Relaxed structures from a DFT study of C on Si's site near the interface of Al2O3 on 4H-SiC(0001)

They can include metastable forms and reference structures, such as a clean host or a free molecule. Learned potentials proposed many of the starting structures, and made any amorphous part.

A periodic cell (Al50C76H4O81Si74, charge +1, net moment 1 μB), relaxed in r2SCAN:
285
Lattice="11.0974 0 0 -0.4268 11.0892 0 0.2194 0.2714 24.2736" pbc="T T T"
C 8.163 0.801 0.119
C 6.695 6.737 0.145
C 10.31 3.077 0.218
C 7.292 3.766 0.209
C 0.462 8.203 0.215
C 5.572 9.635 0.173
C 0.064 0.093 0.296
C 5.144 1.587 0.308
C 4.259 4.67 0.312
C 8.705 8.927 0.254
C 2.605 10.436 0.3
C 2.228 2.344 0.383
C 1.272 5.228 0.375
C 9.474 5.982 0.421
C 3.563 7.324 0.397
Si 6.46 0.299 0.798
Si 8.582 2.524 0.791
Si 6.897 8.432 0.796
Si 0.45 1.846 0.885
Si 5.588 3.35 0.878
Si 7.741 5.452 0.903
C 4.317 6.108 0.944
Si 1.658 6.982 0.919
Si 3.943 9.159 0.925
Si 0.872 9.897 0.9
Si 8.995 10.699 0.859
Si 3.49 1.062 0.996
Si 2.59 4.065 1.041
Si 9.916 7.697 0.995
Si 10.684 4.727 1.057
C 4.642 6.213 2.5
C 6.439 0.302 2.715
C 8.572 2.523 2.721
C 6.875 8.44 2.703
C 3.449 1.058 2.832
C 0.465 1.802 2.778
C 5.573 3.264 2.757
C 7.699 5.476 2.778
C 1.707 6.965 2.795
C 9.854 7.707 2.843
C 3.858 9.208 2.777
C 0.888 9.925 2.784
C 8.995 10.666 2.752
C 2.574 4.016 2.866
C 10.686 4.739 2.885
Si 5.973 4.995 3.334
Si 5.144 7.942 3.304
Si 1.73 0.558 3.426
Si 9.841 1.302 3.396
Si 6.869 2.027 3.37
Si 3.882 2.783 3.446
Si 8.961 4.232 3.437
Si 2.982 5.746 3.42
Si 8.129 7.207 3.403
Si 2.154 8.696 3.425
Si 10.271 9.443 3.425
Si 7.285 10.166 3.376
Si 4.32 10.914 3.418
Si 0.867 3.502 3.479
Si 0.015 6.475 3.479
C 5.979 5.01 5.244
C 5.146 7.93 5.227
C 1.734 0.556 5.309
C 9.844 1.302 5.293
C 6.857 2.032 5.272
C 3.875 2.776 5.318
C 0.881 3.509 5.343
C 8.976 4.246 5.316
C 3.023 5.744 5.299
C 0.029 6.47 5.343
C 8.133 7.212 5.29
C 2.161 8.687 5.305
C 10.273 9.439 5.306
C 7.282 10.163 5.271
C 4.304 10.904 5.297
Si 6.436 0.306 5.918
Si 3.446 1.045 5.932
Si 0.453 1.781 5.947
Si 8.554 2.523 5.932
Si 5.586 3.276 5.91
Si 2.594 4.008 5.944
Si 7.696 5.491 5.913
Si 4.726 6.231 5.92
Si 1.737 6.967 5.95
Si 9.839 7.712 5.935
Si 6.85 8.438 5.905
Si 3.876 9.173 5.913
Si 0.883 9.92 5.939
Si 8.986 10.665 5.923
Si 10.689 4.741 5.957
C 6.429 0.302 7.798
C 3.448 1.048 7.808
C 0.462 1.779 7.823
C 8.553 2.524 7.816
C 5.594 3.28 7.796
C 2.598 4.008 7.822
C 10.696 4.739 7.83
C 7.71 5.492 7.795
C 4.73 6.229 7.805
C 1.742 6.952 7.826
C 9.843 7.711 7.806
C 6.848 8.44 7.794
C 3.875 9.176 7.806
C 0.891 9.908 7.816
C 8.987 10.665 7.803
Si 8.123 0.795 8.444
Si 5.161 1.548 8.425
Si 10.265 3.005 8.444
Si 4.311 4.502 8.442
Si 9.417 5.991 8.447
Si 8.555 8.938 8.44
Si 10.705 11.136 8.441
Si 2.175 2.279 8.452
Si 7.294 3.784 8.457
Si 1.311 5.228 8.465
Si 6.439 6.716 8.455
Si 3.448 7.454 8.455
Si 0.455 8.181 8.454
Si 5.579 9.668 8.458
Si 2.595 10.415 8.451
C 8.106 0.788 10.338
C 5.163 1.558 10.295
C 10.257 2.991 10.321
C 4.314 4.494 10.335
C 9.438 6.005 10.316
C 6.449 6.711 10.34
C 3.441 7.447 10.35
C 0.467 8.167 10.345
C 8.555 8.944 10.316
C 10.713 11.121 10.32
C 2.185 2.284 10.358
C 7.306 3.803 10.372
C 1.314 5.209 10.366
C 5.57 9.661 10.362
C 2.597 10.426 10.353
Si 0.461 1.766 10.908
Si 8.541 2.51 10.903
Si 5.607 3.272 10.93
Si 10.674 4.732 10.947
Si 4.748 6.225 10.95
Si 8.983 10.661 10.914
Si 6.392 0.301 10.979
Si 3.476 1.068 10.959
Si 2.611 4.007 10.953
Si 7.768 5.549 11.04
Si 1.737 6.923 10.969
Si 9.841 7.727 10.961
Si 6.857 8.43 11.002
Si 3.864 9.168 10.958
Si 0.894 9.886 10.952
H 0.492 1.719 12.383
H 4.715 6.199 12.441
O 10.569 4.671 12.53
O 9.072 10.741 12.548
O 6.175 0.353 12.611
O 3.623 1.152 12.636
O 8.43 2.456 12.565
O 5.597 3.193 12.6
O 2.768 4.017 12.633
O 1.826 6.875 12.631
O 9.737 7.903 12.613
O 6.897 8.3 12.601
O 3.745 9.255 12.611
O 0.883 9.69 12.596
O 7.981 5.718 12.668
Al 4.247 10.83 13.48
Al 3.999 2.892 13.571
Al 8.105 7.439 13.557
Al 9.354 4.102 13.666
Al 2.015 8.487 13.668
Al 10.175 9.439 13.687
Al 9.573 1.047 13.76
Al 6.9 2.362 13.752
Al 2.558 5.425 13.93
O 10.329 2.624 14.147
O 10.498 11.127 14.411
O 7.965 1.03 14.605
O 5.138 1.941 14.639
O 7.734 3.771 14.594
O 8.699 8.925 14.614
O 2.723 10.155 14.6
O 3.933 4.387 14.733
O 2.89 7.086 14.723
O 0.476 8.746 14.76
O 2.055 1.704 14.868
Al 1.114 11.077 14.866
O 1.267 4.561 14.956
Al 0.716 2.814 15.055
O 9.762 5.234 15.051
O 5.161 10.457 15.134
O 7.628 6.832 15.244
Al 7.945 5.143 15.723
Al 6.696 11.173 15.774
Al 0.139 5.5 15.971
Al 3.833 9.615 16.063
Al 8.164 8.391 16.217
Al 4.75 1.371 16.252
Al 4.448 4.389 16.417
Al 2.853 7.16 16.481
O 10.99 2.384 16.642
O 0.985 6.889 16.629
Al 0.394 8.617 16.576
O 0.616 10.676 16.612
O 6.238 4.386 16.76
O 4.545 8.009 16.825
O 2.319 8.877 16.832
O 6.411 1.374 16.898
O 7.373 10.012 16.904
O 3.488 11.115 17.04
O 4.065 2.768 17.148
O 9.729 8.48 17.138
O 8.884 5.05 17.317
O 3.265 5.533 17.264
Al 0.265 0.932 17.56
O 0.347 4.707 17.63
Al 6.871 2.945 17.673
Al 10.053 3.562 17.747
O 7.318 7.449 17.721
Al 1.941 10.413 17.868
O 8.548 2.608 18.079
Al 5.652 7.782 18.19
O 1.866 1.068 18.409
Al 1.884 5.168 18.397
Al 8.66 6.465 18.352
O 9.686 11.222 18.546
Al 3.291 2.102 18.587
O 0.606 9.081 18.643
Al 7.135 10.316 18.684
Al 9.921 9.078 18.947
O 5.571 9.467 18.921
O 10.646 2.625 19.247
O 2.387 3.553 19.198
O 6.181 3.449 19.345
O 2.759 9.908 19.332
Al 9.175 1.46 19.397
O 9.846 7.238 19.399
O 4.6 1.169 19.527
O 5.376 6.452 19.498
O 7.382 0.813 19.57
O 8.224 9.322 19.607
O 1.707 6.432 19.67
Al 4.33 10.45 19.705
O 8.152 5.506 19.769
Al 6.492 5.103 19.915
Al 1.797 8.413 19.866
Al 1.031 2.839 20.12
Al 5.952 2.048 20.45
O 3.344 8.051 20.736
Al 9.46 6.299 20.903
Al 4.465 6.84 21.043
O 10.249 9.693 20.973
O 1.559 1.377 21.066
O 9.651 1.154 21.202
O 0.693 4.184 21.196
Al 1.532 5.813 21.412
Al 8.55 9.205 21.39
Al 11.197 0.264 21.49
O 4.509 10.265 21.474
O 4.475 2.582 21.634
O 3.438 5.438 21.581
O 1.407 9.113 21.576
O -0.047 6.855 21.727
O 8.307 7.422 21.668
O 7.239 2.354 21.79
O 6.439 5.156 21.768
O 5.724 7.881 21.852
O 9.255 4.715 22.024
O 7.302 10.369 21.971
Al 3.043 1.439 22.133
Al 3.066 9.222 22.146
Al 8.29 0.958 22.373
Al 7.664 3.974 22.512
Al 6.913 6.801 22.517
Al 0.004 8.537 22.517
Al 5.801 9.6 22.481
Al 3.966 4.11 22.645
Al 10.847 4.215 22.73
O 9.383 9.148 23.126
O 2.788 10.935 23.064
O 0.397 0.357 23.151
O 2.67 2.835 23.194
O 1.237 5.261 23.228
O 3.561 7.83 23.269
H 5.349 1.827 23.488
H 9.735 6.302 23.608

A periodic cell (Al50C76H4O81Si74, charge +1, net moment 1 μB), relaxed in r2SCAN:
285
Lattice="11.0974 0 0 -0.4268 11.0892 0 0.2194 0.2714 24.2736" pbc="T T T"
C 8.166 0.815 0.109
C 10.349 3.149 0.187
C 7.346 3.755 0.195
C 0.358 8.331 0.187
C 5.533 9.645 0.183
C 0.012 0.153 0.29
C 5.172 1.565 0.32
C 4.414 4.562 0.302
C 1.317 5.357 0.347
C 6.343 6.559 0.309
C 8.584 8.924 0.255
C 2.533 10.618 0.341
C 2.25 2.457 0.365
C 9.441 6.034 0.398
Si 6.479 0.301 0.805
Si 0.473 1.911 0.85
Si 8.632 2.543 0.772
C 4.911 6.022 0.784
Si 1.607 7.15 0.84
Si 6.805 8.379 0.816
Si 5.665 3.289 0.877
Si 7.734 5.444 0.905
Si 3.852 9.361 0.901
Si 0.823 9.998 0.918
Si 8.96 10.707 0.866
Si 3.487 1.184 1.017
Si 2.682 4.171 0.999
Si 10.714 4.804 1.03
Si 9.852 7.751 0.981
C 4.739 6.241 2.472
C 6.464 0.324 2.717
C 8.61 2.548 2.707
C 1.74 7.034 2.73
C 6.893 8.465 2.707
C 3.473 1.111 2.843
C 0.494 1.845 2.751
C 5.624 3.284 2.761
C 2.615 4.067 2.832
C 7.744 5.492 2.777
C 9.869 7.746 2.828
C 3.868 9.243 2.752
C 0.896 9.975 2.789
C 9.008 10.696 2.756
C 10.72 4.784 2.857
Si 6.023 5.022 3.341
Si 3.048 5.806 3.333
Si 5.17 7.966 3.283
Si 1.75 0.608 3.422
Si 9.874 1.333 3.384
Si 6.908 2.05 3.371
Si 3.918 2.836 3.439
Si 0.91 3.551 3.444
Si 9.005 4.258 3.423
Si 0.052 6.519 3.444
Si 8.152 7.229 3.4
Si 2.17 8.742 3.408
Si 10.283 9.478 3.424
Si 7.306 10.19 3.377
Si 4.341 10.952 3.412
C 6.01 5.036 5.246
C 3.053 5.786 5.247
C 5.165 7.963 5.212
C 1.756 0.592 5.302
C 9.871 1.33 5.282
C 6.887 2.056 5.271
C 3.903 2.814 5.31
C 0.911 3.543 5.317
C 9.008 4.272 5.304
C 0.058 6.505 5.315
C 8.156 7.237 5.284
C 2.181 8.724 5.29
C 10.292 9.468 5.301
C 7.304 10.188 5.27
C 4.325 10.935 5.29
Si 6.459 0.332 5.913
Si 3.468 1.081 5.921
Si 0.478 1.818 5.933
Si 8.583 2.549 5.925
Si 5.614 3.304 5.907
Si 2.622 4.052 5.916
Si 10.72 4.773 5.936
Si 7.725 5.514 5.908
Si 4.747 6.261 5.9
Si 1.767 6.997 5.923
Si 9.864 7.739 5.922
Si 6.868 8.464 5.895
Si 3.896 9.203 5.902
Si 0.903 9.953 5.928
Si 9.008 10.694 5.916
C 6.448 0.327 7.793
C 3.467 1.076 7.798
C 0.482 1.808 7.811
C 8.575 2.548 7.81
C 5.615 3.303 7.793
C 2.618 4.04 7.803
C 10.718 4.766 7.814
C 7.732 5.514 7.79
C 4.747 6.254 7.79
C 1.762 6.978 7.807
C 9.863 7.733 7.794
C 6.865 8.464 7.785
C 3.893 9.202 7.796
C 0.909 9.936 7.805
C 9.006 10.69 7.796
Si 8.142 0.819 8.438
Si 5.179 1.571 8.419
Si 2.194 2.309 8.436
Si 10.285 3.032 8.434
Si 4.329 4.528 8.431
Si 9.438 6.013 8.438
Si 6.456 6.738 8.442
Si 3.466 7.478 8.441
Si 0.474 8.206 8.439
Si 8.574 8.96 8.427
Si 5.597 9.692 8.45
Si 2.613 10.441 8.44
Si 10.724 11.163 8.431
Si 7.314 3.806 8.453
Si 1.329 5.254 8.452
C 8.12 0.807 10.335
C 5.176 1.577 10.29
C 2.199 2.306 10.345
C 10.272 3.011 10.311
C 4.328 4.514 10.328
C 9.452 6.021 10.311
C 6.461 6.731 10.326
C 3.454 7.469 10.338
C 0.479 8.188 10.33
C 8.569 8.961 10.305
C 2.611 10.447 10.342
C 10.727 11.143 10.313
C 7.321 3.819 10.371
C 1.324 5.228 10.359
C 5.585 9.684 10.357
Si 3.486 1.087 10.947
Si 0.476 1.788 10.9
Si 8.559 2.527 10.9
Si 5.619 3.29 10.924
Si 2.624 4.027 10.942
Si 10.683 4.747 10.948
Si 4.761 6.247 10.94
Si 9.853 7.743 10.948
Si 3.878 9.19 10.949
Si 0.908 9.906 10.943
Si 8.998 10.677 10.903
Si 6.405 0.322 10.977
Si 7.777 5.567 11.03
Si 1.748 6.945 10.953
Si 6.87 8.448 10.992
H 0.505 1.745 12.377
H 4.731 6.221 12.431
O 10.558 4.655 12.532
O 9.079 10.74 12.54
O 6.185 0.387 12.616
O 3.622 1.165 12.628
O 8.452 2.456 12.567
O 5.604 3.194 12.598
O 2.776 4.021 12.624
O 1.822 6.893 12.613
O 9.736 7.909 12.601
O 6.903 8.316 12.591
O 3.763 9.279 12.602
O 0.895 9.709 12.586
O 7.968 5.735 12.659
Al 8.092 7.428 13.548
Al 4.243 10.85 13.482
Al 4.016 2.886 13.556
Al 6.892 2.327 13.738
Al 9.356 4.054 13.671
Al 2.008 8.475 13.651
Al 10.146 9.432 13.67
Al 9.568 1.027 13.772
Al 2.547 5.386 13.941
O 10.329 2.592 14.184
O 10.47 11.097 14.436
O 7.957 1.008 14.607
O 5.116 1.906 14.642
O 7.719 3.744 14.586
O 8.683 8.905 14.613
O 2.714 10.119 14.603
O 3.918 4.345 14.738
O 2.868 7.045 14.719
O 0.46 8.743 14.725
O 2.037 1.627 14.916
Al 1.088 11.007 14.883
O 1.257 4.507 14.966
Al 0.718 2.753 15.097
O 9.742 5.189 15.059
O 7.625 6.807 15.241
O 5.127 10.468 15.155
Al 7.936 5.113 15.715
Al 6.681 11.162 15.781
Al 0.118 5.449 15.968
Al 3.797 9.575 16.063
Al 8.144 8.366 16.216
Al 4.721 1.295 16.255
Al 4.416 4.319 16.424
Al 2.814 7.113 16.479
Al 0.348 8.581 16.522
O 0.931 6.858 16.591
O 0.598 10.588 16.633
O 11.012 2.323 16.701
O 6.202 4.342 16.762
O 4.511 7.99 16.815
O 2.264 8.815 16.808
O 6.387 1.345 16.911
O 7.341 9.989 16.908
O 9.708 8.478 17.14
O 3.474 11.033 17.101
O 4.021 2.69 17.154
O 3.237 5.482 17.247
O 8.845 5.009 17.334
Al 0.275 0.841 17.582
O 0.324 4.677 17.631
Al 6.857 2.922 17.682
O 7.27 7.419 17.712
Al 10.044 3.521 17.774
Al 1.921 10.254 17.931
O 8.535 2.569 18.09
Al 5.614 7.787 18.179
Al 1.873 5.113 18.393
Al 8.58 6.413 18.369
O 1.864 0.903 18.482
Al 3.243 2.012 18.594
O 9.658 11.193 18.563
O 0.553 9.087 18.739
Al 7.089 10.321 18.68
O 5.547 9.451 18.948
Al 9.855 9.064 18.957
O 2.349 3.483 19.174
O 10.613 2.643 19.31
O 6.13 3.433 19.344
O 2.849 9.527 19.308
Al 9.175 1.44 19.427
O 9.759 7.219 19.399
O 5.257 6.502 19.524
O 7.343 0.813 19.576
O 4.545 1.085 19.572
O 1.76 6.428 19.61
O 8.145 9.297 19.602
Al 4.267 10.381 19.731
O 8.035 5.521 19.798
Al 6.379 5.101 19.943
Al 1.639 8.361 20
Al 0.996 2.894 20.182
Al 5.972 2.008 20.436
Al 9.392 6.346 20.933
Al 4.315 6.849 21.049
O 10.122 9.635 20.981
O 1.551 1.437 21.106
O 9.667 1.072 21.194
O 0.728 4.3 21.185
Al 1.637 5.947 21.431
O 2.826 7.729 21.355
Al 8.421 9.189 21.397
O 4.318 10.104 21.494
Al 10.843 11.267 21.468
O 4.551 2.533 21.638
O 3.518 5.333 21.559
O -0.029 7.023 21.649
O 1.28 9.512 21.567
O 8.157 7.397 21.74
O 7.293 2.357 21.764
O 6.378 5.102 21.802
O 5.549 7.856 21.903
O 7.17 10.378 21.944
O 9.278 4.774 22.007
Al 3.055 1.516 22.127
Al 8.306 0.934 22.366
Al 2.854 9.3 22.394
Al 7.7 3.973 22.493
Al -0.107 8.681 22.487
Al 5.684 9.6 22.496
Al 4.149 4.087 22.644
Al 6.749 6.757 22.6
Al 10.89 4.311 22.71
O 9.25 9.167 23.124
O 2.758 11.08 23.122
O 0.294 0.291 23.152
O 2.733 2.921 23.176
O 1.248 5.402 23.204
H 5.371 1.822 23.501
H 9.708 6.359 23.585
O 4.283 7.118 24.053
C 3.392 8.145 24.223

A periodic cell (Al50C76H4O81Si74, charge +2), relaxed in r2SCAN:
285
Lattice="11.0974 0 0 -0.4268 11.0892 0 0.2194 0.2714 24.2736" pbc="T T T"
C 8.168 0.82 0.107
C 10.348 3.149 0.188
C 7.348 3.756 0.194
C 0.337 8.331 0.186
C 8.584 8.928 0.249
C 5.541 9.655 0.184
C 0.012 0.163 0.278
C 5.176 1.565 0.319
C 4.421 4.555 0.292
C 1.31 5.356 0.334
C 6.355 6.562 0.301
C 2.531 10.623 0.337
C 2.252 2.459 0.355
C 9.439 6.035 0.4
C 4.902 6.038 0.74
Si 6.486 0.3 0.8
Si 8.635 2.543 0.769
Si 1.619 7.161 0.805
Si 6.805 8.379 0.808
Si 0.48 1.917 0.853
Si 5.668 3.288 0.874
Si 7.734 5.445 0.902
Si 3.857 9.345 0.885
Si 0.825 9.99 0.909
Si 8.961 10.707 0.864
Si 3.493 1.182 1.014
Si 2.692 4.174 0.991
Si 10.715 4.803 1.027
Si 9.851 7.752 0.98
C 4.737 6.248 2.473
C 6.464 0.33 2.716
C 8.61 2.551 2.706
C 1.734 7.037 2.716
C 6.891 8.469 2.704
C 3.867 9.252 2.748
C 3.472 1.116 2.841
C 0.494 1.85 2.753
C 5.623 3.288 2.76
C 2.614 4.073 2.826
C 7.743 5.495 2.777
C 9.863 7.749 2.828
C 0.89 9.98 2.781
C 9.008 10.701 2.754
C 10.719 4.788 2.856
Si 6.018 5.029 3.335
Si 3.048 5.815 3.325
Si 5.167 7.969 3.277
Si 1.752 0.611 3.417
Si 9.874 1.337 3.381
Si 6.909 2.053 3.369
Si 3.92 2.84 3.436
Si 0.912 3.556 3.441
Si 9.005 4.261 3.421
Si 0.054 6.522 3.435
Si 8.149 7.23 3.397
Si 2.172 8.741 3.395
Si 10.282 9.479 3.42
Si 7.306 10.191 3.372
Si 4.343 10.953 3.407
C 6.007 5.041 5.244
C 3.049 5.791 5.244
C 5.162 7.968 5.21
C 1.754 0.596 5.299
C 9.87 1.335 5.281
C 6.885 2.062 5.27
C 3.9 2.819 5.308
C 0.909 3.549 5.315
C 9.005 4.276 5.303
C 0.054 6.508 5.31
C 8.152 7.241 5.282
C 2.178 8.727 5.282
C 10.29 9.472 5.299
C 7.302 10.193 5.266
C 4.324 10.941 5.287
Si 6.455 0.339 5.91
Si 3.464 1.087 5.919
Si 0.475 1.824 5.931
Si 8.579 2.556 5.925
Si 5.61 3.311 5.905
Si 2.617 4.06 5.915
Si 10.715 4.78 5.934
Si 7.719 5.52 5.906
Si 4.741 6.267 5.897
Si 1.761 7.003 5.919
Si 9.858 7.744 5.918
Si 6.864 8.47 5.891
Si 3.892 9.21 5.897
Si 0.899 9.958 5.924
Si 9.004 10.701 5.913
C 6.448 0.33 7.791
C 3.466 1.079 7.796
C 0.481 1.812 7.81
C 8.573 2.551 7.81
C 5.613 3.306 7.793
C 2.616 4.043 7.803
C 10.716 4.769 7.814
C 7.73 5.516 7.79
C 4.745 6.256 7.787
C 1.76 6.98 7.804
C 9.861 7.736 7.79
C 6.864 8.467 7.78
C 3.892 9.204 7.792
C 0.909 9.938 7.802
C 9.006 10.694 7.794
Si 8.139 0.825 8.442
Si 5.175 1.577 8.421
Si 2.191 2.314 8.44
Si 10.281 3.037 8.438
Si 4.325 4.533 8.435
Si 9.432 6.019 8.441
Si 6.449 6.744 8.442
Si 3.461 7.484 8.443
Si 0.469 8.212 8.441
Si 8.569 8.966 8.428
Si 5.592 9.698 8.449
Si 2.61 10.447 8.442
Si 10.721 11.169 8.434
Si 7.308 3.811 8.458
Si 1.325 5.259 8.456
C 8.12 0.809 10.334
C 5.176 1.579 10.29
C 2.2 2.308 10.345
C 10.271 3.011 10.312
C 4.326 4.516 10.331
C 9.448 6.025 10.31
C 6.457 6.735 10.321
C 3.453 7.471 10.336
C 0.477 8.19 10.327
C 8.568 8.965 10.302
C 5.585 9.686 10.35
C 2.611 10.448 10.341
C 10.729 11.145 10.313
C 7.318 3.823 10.373
C 1.321 5.229 10.36
Si 0.48 1.788 10.908
Si 8.56 2.527 10.91
Si 5.619 3.288 10.937
Si 4.761 6.246 10.947
Si 9.002 10.677 10.911
Si 6.409 0.32 10.983
Si 3.488 1.084 10.954
Si 2.625 4.026 10.952
Si 10.682 4.745 10.955
Si 7.776 5.569 11.037
Si 1.749 6.945 10.961
Si 9.855 7.742 10.957
Si 6.873 8.448 10.995
Si 3.882 9.188 10.956
Si 0.911 9.903 10.953
H 0.512 1.746 12.382
H 4.736 6.225 12.436
O 10.542 4.659 12.534
O 9.078 10.741 12.544
O 6.187 0.384 12.614
O 3.623 1.159 12.628
O 8.449 2.457 12.569
O 5.599 3.189 12.605
O 2.773 4.019 12.629
O 1.819 6.896 12.614
O 9.733 7.909 12.602
O 6.899 8.322 12.591
O 3.778 9.281 12.601
O 0.898 9.699 12.588
O 7.953 5.75 12.657
Al 4.25 10.844 13.492
Al 4.005 2.873 13.573
Al 8.084 7.431 13.558
Al 9.362 4.043 13.69
Al 1.996 8.463 13.671
Al 10.151 9.423 13.687
Al 9.573 1.017 13.786
Al 6.892 2.326 13.75
Al 2.55 5.375 13.962
O 10.339 2.584 14.18
O 10.485 11.091 14.432
O 7.959 1.004 14.609
O 5.118 1.891 14.642
O 7.722 3.743 14.587
O 8.677 8.906 14.615
O 2.713 10.112 14.601
O 3.919 4.335 14.744
O 2.865 7.038 14.723
O 0.452 8.72 14.731
O 2.052 1.639 14.902
Al 1.101 11.02 14.892
O 1.254 4.507 14.97
Al 0.723 2.754 15.104
O 9.742 5.184 15.065
O 7.624 6.804 15.242
O 5.134 10.455 15.151
Al 7.93 5.11 15.726
Al 6.683 11.155 15.784
Al 0.117 5.449 15.979
Al 3.804 9.569 16.067
Al 8.142 8.363 16.224
Al 4.727 1.294 16.264
Al 4.423 4.318 16.433
Al 2.818 7.111 16.487
Al 0.352 8.576 16.535
O 0.938 6.853 16.604
O 0.605 10.593 16.631
O 11.016 2.316 16.697
O 6.211 4.338 16.759
O 4.513 7.985 16.817
O 2.268 8.813 16.806
O 6.393 1.342 16.91
O 7.34 9.983 16.911
O 9.708 8.475 17.139
O 3.478 11.03 17.096
O 4.028 2.689 17.158
O 3.241 5.478 17.249
O 8.847 5.005 17.339
Al 0.279 0.841 17.59
O 0.327 4.668 17.634
Al 6.863 2.918 17.686
O 7.27 7.415 17.713
Al 10.047 3.514 17.776
Al 1.926 10.255 17.93
O 8.54 2.562 18.091
Al 5.614 7.783 18.184
Al 1.875 5.109 18.394
Al 8.582 6.41 18.372
O 1.872 0.903 18.481
Al 3.25 2.012 18.6
O 9.665 11.18 18.564
O 0.554 9.083 18.733
Al 7.084 10.317 18.683
Al 9.854 9.064 18.955
O 5.544 9.448 18.953
O 2.355 3.482 19.176
O 10.623 2.625 19.303
O 6.132 3.43 19.343
O 2.847 9.527 19.311
Al 9.18 1.429 19.426
O 9.761 7.217 19.4
O 5.256 6.499 19.528
O 7.345 0.811 19.577
O 4.549 1.081 19.575
O 1.758 6.426 19.608
O 8.144 9.295 19.6
Al 4.266 10.377 19.74
O 8.033 5.521 19.802
Al 6.377 5.099 19.943
Al 1.641 8.357 19.994
Al 1.002 2.883 20.178
Al 5.977 2.003 20.435
Al 9.39 6.342 20.93
O 10.122 9.622 20.982
O 1.56 1.425 21.098
Al 4.313 6.848 21.054
O 9.674 1.058 21.191
O 0.728 4.289 21.181
Al 1.64 5.938 21.423
O 2.821 7.727 21.354
Al 8.418 9.189 21.391
O 4.31 10.104 21.504
Al 10.857 11.25 21.464
O 4.553 2.529 21.641
O 3.514 5.329 21.554
O 1.273 9.513 21.581
O -0.03 7.007 21.653
O 8.165 7.399 21.744
O 7.296 2.354 21.764
O 6.375 5.101 21.803
O 5.55 7.858 21.901
O 7.168 10.378 21.943
O 9.276 4.77 22.008
Al 3.059 1.511 22.12
Al 8.309 0.931 22.358
Al 2.852 9.285 22.407
Al 7.698 3.973 22.488
Al -0.113 8.659 22.48
Al 5.682 9.599 22.497
Al 4.153 4.086 22.636
Al 6.751 6.76 22.594
Al 10.888 4.301 22.7
O 0.287 0.356 23.15
O 9.25 9.182 23.125
O 2.747 11.079 23.126
O 2.73 2.917 23.174
O 1.248 5.39 23.201
H 5.373 1.825 23.5
H 9.702 6.358 23.587
O 4.281 7.083 24.053
C 3.385 8.15 24.24
